Relaxed structures from a DFT study of interstitial H near the interface of SiO2 on GaN(1-100)

They can include metastable forms and reference structures, such as a clean host or a free molecule. Learned potentials proposed many of the starting structures, and made any amorphous part.

A periodic cell (Ga160H9N160O140Si70, net moment 1 μB), relaxed in HSE06:
539
Lattice="12.7344 10.3688 0 -12.7344 10.3688 0 -0.7418 0.9081 25.2844" pbc="T T T"
N -1.863 4.699 0.429
N -1.841 15.064 0.422
N 4.525 4.969 0.536
Ga -1.871 2.724 0.606
Ga 1.382 8.057 0.604
N -11.278 10.023 0.611
N 1.462 10.042 0.6
Ga -1.81 13.089 0.595
N 4.567 15.205 0.635
Ga 1.389 18.406 0.613
Ga 1.287 2.802 0.707
N -5.03 4.607 0.703
N 1.335 4.771 0.702
Ga -1.807 7.933 0.662
Ga -4.989 7.99 0.696
Ga 7.735 8.01 0.705
N -1.872 9.883 0.651
N 10.843 9.882 0.653
Ga 1.406 13.163 0.688
N -5.041 14.958 0.687
N 1.391 15.115 0.676
Ga -1.812 18.297 0.66
Ga -8.186 8.04 0.82
Ga 4.555 8.092 0.822
N 4.622 10.038 0.843
Ga 4.589 13.247 0.81
N -8.098 9.992 0.852
N -5.003 9.954 0.897
N 7.692 9.982 0.913
Ga -4.941 13.05 0.907
Ga 7.717 13.062 0.947
H -7.224 12.713 1.319
Ga -0.228 0.229 1.508
Ga -0.291 5.441 1.498
Ga -0.209 10.606 1.503
Ga -3.41 15.723 1.541
Ga -0.257 15.789 1.478
N -0.293 2.176 1.604
Ga -3.408 5.354 1.555
Ga 6.125 5.39 1.617
Ga 2.943 5.513 1.58
N -3.392 7.301 1.636
N -0.193 7.39 1.598
N -9.803 12.614 1.603
N -0.213 12.555 1.58
Ga 2.962 15.842 1.602
N -3.396 17.669 1.636
N -0.191 17.741 1.592
Ga -6.571 5.417 1.659
N -6.573 7.361 1.698
N 2.914 7.45 1.661
N 6.155 7.356 1.684
Ga -3.368 10.572 1.727
Ga 9.339 10.575 1.729
Ga -9.744 10.683 1.681
Ga 2.982 10.657 1.697
N -3.297 12.515 1.732
N 9.378 12.519 1.74
N 2.978 12.606 1.689
N 2.915 17.781 1.678
Ga 6.148 10.643 1.847
N 6.105 12.58 1.843
Ga -6.542 10.533 1.86
N -6.447 12.455 1.915
Ga -0.237 2.822 3.432
Ga 2.979 2.861 3.42
N -3.392 4.768 3.427
N -0.245 4.786 3.365
N 2.966 4.82 3.41
Ga -0.206 8.011 3.433
N -0.206 9.974 3.382
Ga -0.223 13.189 3.42
N -3.392 15.135 3.414
N -0.233 15.152 3.354
N 2.967 15.175 3.441
Ga -0.206 18.372 3.428
N -0.209 20.336 3.382
Ga -3.371 2.815 3.531
Ga -9.797 8.027 3.502
Ga -6.576 7.969 3.545
Ga -3.386 7.964 3.473
Ga 2.938 8.029 3.499
Ga 6.157 7.991 3.518
Ga 9.347 7.963 3.47
N -3.38 9.923 3.53
N 9.349 9.922 3.53
N -9.766 9.986 3.488
N 2.963 9.986 3.503
Ga -3.358 13.183 3.524
Ga 2.964 13.22 3.51
N -6.593 15.154 3.47
N 6.148 15.168 3.502
N -6.576 9.913 3.641
N 6.147 9.944 3.614
Ga -6.575 13.215 3.633
Ga 6.146 13.219 3.617
Ga 1.35 5.425 4.333
Ga -1.795 15.783 4.345
Ga 1.348 15.796 4.344
N -1.783 2.174 4.423
N 1.369 2.214 4.356
Ga -4.968 5.411 4.401
Ga -1.798 5.417 4.359
Ga 4.539 5.438 4.384
N -8.204 7.379 4.431
N -4.966 7.353 4.433
N -1.779 7.367 4.395
N 1.355 7.379 4.411
N 4.536 7.384 4.418
N 7.758 7.357 4.42
Ga -11.377 10.625 4.362
Ga -1.77 10.59 4.387
Ga 1.352 10.618 4.377
Ga 10.96 10.586 4.385
N -1.77 12.546 4.416
N -8.204 12.568 4.428
N 1.356 12.574 4.385
Ga -4.975 15.783 4.376
Ga 4.54 15.804 4.408
N -1.78 17.732 4.391
N 1.354 17.747 4.413
Ga -8.196 10.61 4.45
Ga -4.957 10.587 4.466
Ga 4.539 10.613 4.46
Ga 7.767 10.59 4.458
N -4.949 12.547 4.46
N 4.534 12.569 4.464
N 7.768 12.551 4.457
Ga -1.797 2.825 6.244
Ga 1.367 2.833 6.199
N -4.975 4.779 6.241
N -1.802 4.782 6.208
N 1.363 4.79 6.185
N 4.555 4.792 6.223
Ga -1.78 8.005 6.238
Ga 1.37 8.014 6.248
N -11.367 9.975 6.205
N -1.783 9.96 6.228
N 1.367 9.971 6.216
N 10.949 9.958 6.226
Ga -1.792 13.195 6.24
Ga 1.362 13.203 6.222
N -4.977 15.15 6.222
N -1.8 15.152 6.199
N 1.362 15.159 6.195
N 4.556 15.16 6.245
Ga -1.781 18.373 6.234
Ga 1.368 18.387 6.248
Ga -8.192 8.015 6.269
Ga -4.976 8.004 6.266
Ga 4.544 8.013 6.261
Ga 7.755 8.003 6.257
N -8.191 9.967 6.27
N -4.972 9.955 6.286
N 4.543 9.964 6.275
N 7.758 9.955 6.279
Ga -8.19 13.206 6.253
Ga -4.964 13.196 6.276
Ga 4.55 13.206 6.279
Ga 7.764 13.194 6.279
N -0.21 2.191 7.148
Ga -0.216 5.422 7.144
Ga 2.95 5.429 7.129
N -9.785 12.563 7.136
Ga -6.574 15.791 7.141
Ga -3.382 15.786 7.148
Ga -0.219 15.793 7.147
Ga 2.948 15.8 7.141
Ga -3.38 5.416 7.16
N -6.59 7.374 7.168
N -3.369 7.368 7.162
N -0.199 7.375 7.203
N 2.952 7.381 7.198
N 6.144 7.373 7.163
Ga -9.789 10.607 7.157
Ga -6.586 10.604 7.159
Ga -3.369 10.601 7.163
Ga -0.206 10.602 7.16
Ga 2.947 10.606 7.163
Ga 6.148 10.601 7.163
Ga 9.362 10.599 7.159
N -6.579 12.562 7.152
N -3.375 12.558 7.186
N -0.215 12.558 7.159
N 2.948 12.561 7.15
N 6.159 12.56 7.169
N 9.355 12.556 7.188
Ga 6.161 15.792 7.156
N -3.371 17.738 7.155
N -0.2 17.746 7.202
N 2.948 17.753 7.202
Ga -0.205 20.972 7.152
Ga -0.221 2.832 8.975
N -3.382 4.78 9.002
N -0.22 4.79 8.988
N 2.954 4.792 8.962
Ga -6.593 8.012 9.006
Ga -3.363 8.012 8.99
Ga 6.141 8.011 9.001
N -9.78 9.968 8.986
N -6.591 9.963 8.981
N -3.379 9.968 8.993
N -0.205 9.962 8.992
N 2.955 9.967 8.991
N 6.144 9.962 8.984
N 9.353 9.968 8.99
Ga -9.775 13.202 8.959
Ga -6.573 13.206 8.982
Ga -3.39 13.2 9.022
Ga -0.224 13.202 8.983
Ga 2.959 13.203 8.971
Ga 6.164 13.206 8.996
Ga 9.343 13.199 9.024
N -6.566 15.159 8.982
N -3.382 15.151 8.992
N -0.222 15.16 8.991
N 2.952 15.162 8.973
N 6.169 15.159 8.996
Ga -3.365 18.381 8.985
N -0.204 20.332 8.986
Ga -0.18 8.013 9.055
Ga 2.955 8.021 9.054
Ga -0.181 18.383 9.054
Ga 2.954 18.392 9.057
N -1.797 2.198 9.938
N 1.371 2.176 9.857
Ga -4.966 5.403 9.938
Ga -1.803 5.409 9.949
Ga 4.557 5.436 9.866
Ga 1.371 5.451 9.902
N -4.971 7.356 9.86
N 7.763 7.356 9.856
Ga -11.356 10.579 9.931
Ga -8.185 10.591 9.902
Ga -4.998 10.621 9.87
Ga -1.787 10.607 9.91
Ga 1.379 10.578 9.936
Ga 4.549 10.59 9.907
Ga 7.737 10.62 9.872
Ga 10.947 10.606 9.905
N 1.368 12.545 9.863
N -8.17 12.551 9.858
N -4.997 12.578 9.943
N -1.8 12.568 9.941
N 4.564 12.552 9.869
Ga -4.968 15.772 9.927
Ga -1.807 15.78 9.948
Ga 1.368 15.822 9.909
Ga 4.556 15.806 9.877
N -1.782 17.734 9.949
N -8.187 7.388 9.979
N -1.78 7.364 9.95
N 4.549 7.387 9.976
N 7.74 12.577 9.953
N 1.401 7.396 10.076
N 1.398 17.767 10.079
Ga 1.378 2.868 11.634
Ga -4.962 8.032 11.643
Ga 7.772 8.033 11.639
Ga 1.376 13.239 11.639
N 1.363 4.83 11.711
N 4.562 4.799 11.668
N -8.202 9.957 11.722
N -5.013 9.977 11.667
N -1.785 9.952 11.724
N 4.531 9.955 11.726
N 7.721 9.977 11.669
N 10.949 9.952 11.72
Ga -8.18 13.211 11.657
Ga 4.553 13.213 11.667
N 1.361 15.203 11.719
N 4.561 15.17 11.68
Ga -1.791 2.846 11.775
N -4.946 4.774 11.8
N -1.826 4.794 11.802
Ga -8.159 8.022 11.843
Ga -1.776 8.004 11.771
Ga 4.575 8.021 11.84
N -11.35 9.931 11.755
N 1.385 9.93 11.758
Ga -5.021 13.2 11.805
Ga -1.792 13.216 11.778
Ga 7.714 13.199 11.814
N -4.948 15.143 11.787
N -1.83 15.165 11.803
Ga -1.776 18.373 11.771
Ga 1.412 8.01 12.011
Ga 1.41 18.381 12.013
N -9.782 12.593 12.512
N 2.949 12.596 12.519
N -0.162 2.146 12.613
Ga 2.986 5.405 12.647
N -6.484 7.33 12.606
N 6.251 7.33 12.602
N -3.413 7.422 12.645
Ga -3.41 10.58 12.586
Ga 9.326 10.579 12.585
N -3.398 12.514 12.634
N -0.163 12.515 12.613
N 9.34 12.512 12.636
Ga -6.588 15.742 12.641
N -3.414 17.791 12.642
Ga -0.211 5.367 12.744
Ga -6.6 10.543 12.657
Ga -0.201 10.544 12.691
Ga 6.134 10.542 12.661
Ga -9.773 10.613 12.71
Ga 2.96 10.614 12.715
N -6.641 12.506 12.715
N 6.092 12.505 12.723
Ga -0.215 15.739 12.748
Ga 6.147 15.742 12.652
Ga 2.984 15.779 12.656
Ga -0.202 20.915 12.687
Ga -3.389 5.441 12.811
Ga -3.397 15.811 12.805
N -0.242 7.321 12.902
N -0.241 17.693 12.909
N 3.103 7.362 13.099
N 3.103 17.739 13.103
H -3.374 12.784 13.617
H 9.37 12.78 13.62
O 2.894 4.441 14.147
Si 0.047 2.763 14.241
O -0.171 4.342 14.244
Si -6.36 7.965 14.249
Si 6.374 7.96 14.247
Si -3.517 8.182 14.249
O -6.638 9.534 14.178
O 6.096 9.529 14.18
O -3.577 9.774 14.181
O 9.163 9.771 14.181
H -9.851 10.277 14.192
H 2.881 10.282 14.197
Si 0.039 13.131 14.242
Si -9.833 13.226 14.154
Si 2.894 13.23 14.16
O -0.189 14.709 14.247
O -6.747 14.772 14.167
O 2.884 14.814 14.155
O 5.988 14.771 14.178
Si -3.518 18.548 14.247
O -0.223 9.61 14.263
Si -6.974 13.204 14.319
Si 5.755 13.202 14.328
O -0.234 19.988 14.262
Si -0.585 8.075 14.507
Si -0.587 18.452 14.514
O -3.253 5.054 14.591
O -3.303 15.431 14.588
O 1.516 2.298 14.774
O -8.455 12.715 14.809
O 1.508 12.67 14.781
O 4.272 12.719 14.816
O -7.523 7.08 14.939
O 5.215 7.068 14.934
Si 3.639 7.472 14.877
O -4.904 7.602 14.883
O 7.83 7.602 14.882
O -2.129 7.761 14.931
Si 3.638 17.859 14.882
O -2.131 18.123 14.931
O -1.072 1.946 15.067
O -1.082 12.302 15.052
O -6.055 12.535 15.432
O 6.664 12.522 15.442
O -9.034 8.923 15.681
O 3.699 8.909 15.665
O 2.856 6.445 15.841
O 0.157 7.379 15.751
O 2.848 16.832 15.84
O 0.158 17.782 15.77
Si -3.364 4.733 16.161
Si -3.405 15.106 16.157
O -4.821 4.141 16.488
O -4.867 14.543 16.52
Si -1.346 2.331 16.607
O -2.327 3.579 16.609
Si -1.388 12.694 16.584
O -2.397 13.916 16.565
Si -5.484 13.103 16.827
Si 7.279 13.085 16.819
O 8.263 11.87 17.142
O -4.506 11.893 17.179
O 0.058 2.751 17.273
O -3.14 5.894 17.26
Si -8.834 9.174 17.287
Si 3.901 9.17 17.269
O -0.005 13.16 17.258
O -3.127 16.254 17.259
Si 0.095 7.592 17.368
O -1.969 11.432 17.398
O 10.795 11.442 17.422
Si 0.095 17.973 17.39
Si 2.785 6.424 17.472
Si 2.786 16.8 17.47
O 0.4 9.168 17.559
O -9.94 10.3 17.647
O 2.797 10.304 17.612
O 0.396 19.545 17.615
O 1.245 6.599 17.927
O 1.248 16.972 17.933
O -9.105 7.723 17.963
O 3.627 7.72 17.95
O -7.45 9.641 18.011
O 5.285 9.636 17.994
O -6.479 13.353 18.056
O 6.316 13.354 18.068
O 3.427 15.486 18.147
O 3.409 5.109 18.168
O -1.251 7.293 18.185
Si -3.371 11.481 18.204
Si 9.374 11.461 18.196
O -1.252 17.66 18.198
Si 1.439 10.013 18.443
Si -11.286 10.008 18.498
Si -2.619 6.559 18.63
Si -2.618 16.916 18.634
Si 0.439 2.533 18.825
O 9.055 10.026 18.779
O -3.692 10.055 18.805
Si 0.432 12.909 18.788
O 0.805 11.364 18.997
O -3.787 7.545 19.142
O -11.895 11.367 19.071
O 1.662 13.846 19.088
O 1.626 3.511 19.181
O -3.789 17.893 19.156
O -3.292 12.629 19.341
O 9.406 12.597 19.348
Si 3.112 14.418 19.331
Si 3.1 4.049 19.361
O -8.609 13.184 19.386
O 4.169 13.213 19.381
Si -7.021 12.953 19.513
Si 5.75 12.954 19.515
Si -7.096 9.874 19.603
Si 5.637 9.871 19.586
O -0.798 2.952 19.749
O 1.838 9.067 19.662
O 1.855 19.411 19.702
Si -4.167 8.934 19.844
Si 8.569 8.926 19.837
O -6.695 11.418 19.834
O 6.049 11.41 19.818
O -0.756 13.325 19.776
O -2.306 5.628 19.942
O -2.305 15.976 19.94
O -5.78 9.02 20.049
O 6.954 9.017 20.034
Si -2.138 2.403 20.434
Si -2.109 12.774 20.438
O -8.403 9.585 20.536
O 4.321 9.596 20.512
O -6.377 13.827 20.722
O 6.4 13.799 20.74
O 3.184 4.704 20.829
O 3.321 7.266 20.815
Si 2.921 8.811 20.804
O 3.117 15.073 20.798
Si -9.795 8.797 20.851
O 3.334 17.624 20.916
O -1.813 11.29 20.965
O 10.922 11.299 20.974
O -4.57 5.342 21.163
O 5.517 5.892 21.188
O -3.295 9.123 21.212
O 9.439 9.132 21.205
O -4.556 15.682 21.191
O 5.476 16.189 21.236
Si -2.971 5.095 21.329
Si -2.953 15.449 21.337
O -2.642 3.514 21.483
Si 3.92 5.961 21.48
O -2.614 13.873 21.499
Si -6.05 15.182 21.535
Si 6.694 15.162 21.548
Si 3.879 16.268 21.53
O -0.659 8.989 21.776
Si -1.998 9.92 21.794
O -0.661 19.364 21.786
Si -2.002 20.296 21.8
O 2.074 9.138 22.128
O -10.64 9.162 22.171
O -2.394 5.767 22.72
O -2.364 16.137 22.715
Si 0.602 9.291 22.786
Si 0.604 19.647 22.799
O 3.528 5.945 23.063
O -12.372 10.86 23.12
O 0.338 10.876 23.109
O 3.471 16.172 23.105
O 6.709 15.043 23.17
O -6.109 15.06 23.159
O -2.176 10.421 23.314
O 10.541 10.438 23.316
O -4.496 10.992 23.823
O 8.209 11.032 23.834
O -7.29 11.082 23.911
O 5.428 11.076 23.9
O 2.635 11.274 23.855
O -10.095 11.483 23.91
O -4.458 16.925 23.94
O -4.471 6.606 23.956
Si -2.868 6.462 24.116
O -7.113 6.804 24.132
O 5.671 6.89 24.127
Si -2.854 16.822 24.11
O 0.572 8.436 24.152
Si -5.852 16.223 24.246
O 0.56 18.786 24.159
Si -5.839 5.848 24.257
Si 4.069 6.797 24.324
Si -2.972 11.389 24.29
Si 9.738 11.4 24.296
Si -11.681 11.677 24.291
Si 1.101 11.664 24.263
O -2.678 2.597 24.38
O 0.586 2.831 24.378
O -2.296 7.915 24.388
O -2.628 12.951 24.372
O 0.787 13.224 24.369
Si 4.033 16.987 24.372
O -2.313 18.288 24.379
O -9.252 8.1 24.53
O 3.559 8.29 24.454
H -5.713 8.7 24.468
H 7.098 8.741 24.476
Si -5.835 11.517 24.543
Si 4.035 11.68 24.512
Si 6.861 11.532 24.555
Si -8.653 11.701 24.574
O -5.667 13.085 24.638
O 4.084 13.273 24.552
O 6.955 13.104 24.671
O -8.402 13.276 24.744
H 0.619 5.995 25.016
H 0.681 16.364 24.997
Ga 3.05 4.102 25.2
